Simulation summary

Within DFT-r2SCAN, tetragonal CdZnSi2As4 [I-4] is found to have a mean electron effective mass of 0.10 electron masses.
monoclinic Cs4CuAgAs2 [C2/m] was studied in DFT-HSE06, where its mean distance from Ag to its 2 nearest neighbours equals 2.540 Å and its mean distance from Cu to its 2 nearest neighbours equals 2.356 Å.
tetragonal Zr3Pd4P2As2 [I-42m] was studied in DFT-PBEsol, where its mean electron effective mass equals 0.47 electron masses.
Within r2SCAN+D3(BJ), trigonal Zr3S3Se2Te [P3m1] is found to have a lattice constant a of 3.752 Å and a lattice constant c of 18.39 Å.
Within optPBE-vdW, the neutral calcium vacancy in tetragonal Ca2AgCu4As3 [P-4m2] (30-atom supercell) is found to have a density of states within about 0.4 eV of the Fermi level of 0.304 states/eV per atom.
Within DFT-PBEsol, the tetragonal NbRu3Co2Al4 (110) surface [P4mm] (6.4 Å thin film) is found to have a work function of 4.78 eV.
Within DFT-HSE06, monoclinic ZrReS4 [C2/m] is found to have a density of states within about 0.4 eV of the Fermi level of 0.257 states/eV per atom.
Within LDA+SOC, the tetragonal ordered YTe0.5Se0.5 (110) surface [P4mm] (8.7 Å thin film) is found to have a work function of 3.07 eV.
monoclinic SnC [C2/m] was studied in DFT-PBEsol, where its formation energy equals 0.72 eV per atom.
Within DFT (LDA), BiSeBr [P3m1] is found to have a mean electron effective mass of 0.34 electron masses.
LaLu3Al4O12 [Im-3m] was studied in DFT-r2SCAN, where its hole mass (harmonic mean over directions) equals 0.785 m_e.
The (101) surface of CaY4Rh5 [P4/mmm] (10.0 Å film) was studied in optB88-vdW, where its work function equals 3.29 eV.